Calculated properties

| compound | symmetry | functional | remark | ΔE_mix vs. P-4m2 Cd2TeSe and P-4m2 Zn2TeSe [meV per atom] |
|---|---|---|---|---|
| Zn3CdTe2Se2 | No. 42 | DFT-HSE06 | doubtful: it includes the strain energy of another functional's geometry | 6.115 |